Calculated properties

[ensemble Monte Carlo (on r2SCAN's valleys corrected by HSE06)] SrZnO2 [Pnma], bands: hse06, direction: fastest, kelvin: 300, field: 100, length: 50: peak electron drift velocity = 2.00 10⁷ cm/s, applied field needed to bring electrons to 90% of their highest drift velocity = 340 kV/cm, electron peak-velocity field = 470 kV/cm, percentage fall in electron velocity from its maximum on doubling the field = 30 %, v_drift (electrons, F = 100 kV/cm) = 0.90 10⁷ cm/s, average carrier energy for electrons under a 100 kV/cm applied field = 0.051 eV
[r²SCAN] ordered In0.5Al0.5O [No. 166]: shear modulus G = 102 GPa, Young's modulus = 254 GPa